Computed values

Q: What does r2SCAN-D4//ωB97X-D3(BJ) give for the reactant complex of the gas-phase oxidative addition Ru(cod)(CO)2 + HCl → RuH(cod)Cl(CO)2 (singlet; cod: 1,5-cyclooctadiene) (remark: not checked against measurements)?
A: The enthalpy at 298 K relative to the separated reactants is -38.0 kJ/mol.

Q: What does ωB97M-V//ωB97X-D3(BJ) give for the reactant complex of the gas-phase ligand exchange Rh(CH2CHCH2)3 + Zn(C2H5)2 → Rh(CH2CHCH2)2(C2H5) + Zn(CH2CHCH2)(C2H5) (singlet) (remark: not checked against measurements)?
A: The enthalpy at 298 K relative to the separated reactants is -20.2 kJ/mol.

Q: What does PW6B95-D3(BJ)//ωB97X-D3(BJ) give for the post-reaction complex for the gas-phase ligand metathesis TaH₂(CH₃)Cl₂ + AlH₃ → TaH₃Cl₂ + AlH₂(CH₃) (S = 0) (remark: not checked against measurements)?
A: The enthalpy at 298 K relative to the separated reactants is -165.5 kJ/mol.

Task: estimate the ωB97M-V//ωB97X-D3(BJ) result for the reactant complex of the gas-phase ligand exchange MoO2(acac)2 + BH3 → MoH(O)2(acac) + BH2OC(CH3)(CHC(CH3)(O)) (singlet; acac: acetylacetonate) (remark: not checked against measurements).
Answer: enthalpy at 298 K relative to the separated reactants -75.3 kJ/mol